Simulation summary

When SrNiIn₅ (P4/mmm) is calculated with DFT-r2SCAN, the ε2^inter(0.5 eV) is 57, the ε2^inter(0.75 eV) is 48, the ε2^inter(1 eV) is 54, the ε2^inter(1.25 eV) is 46, the ε2^inter(1.5 eV) is 33 and the ε2^inter(2 eV) is 26.
We ran r²SCAN+rVV10 on KTl₂IrBr₈ (P2/m) and found that its ε2^inter(0.5 eV) is 2.6, its ε2^inter(0.75 eV) is 0.55, its ε2^inter(1 eV) is 2.4, its ε2^inter(1.25 eV) is 2.6, its ε2^inter(1.5 eV) is 2.3 and its ε2^inter(2 eV) is 2.5.